DFT results

BaMg6Hg4 [P-6m2] by derived from VASP (r²SCAN) and from the RPA on formation and cohesion (on r²SCAN's orbitals) -> formation energy difference (RPA − DFT) 0.025 eV/atom